Computed values

hydroxylated α-cristobalite SiO₂(101) (single silanols, 4.9 OH/nm²), band of the O-H stretch of hydrogen-bonded OH bonded to Si (one mode per cell) at the reacting site before the step O-HfCl3* + glycol → O-HfCl2(OCH2CH2OH)* + HCl (earlier: HfCl4 binds at O-H and loses Cl as HCl), 1.6 nm² surface cell; rev-vdW-DF2; mean bond distance of the stretching bonds: 0.981 Å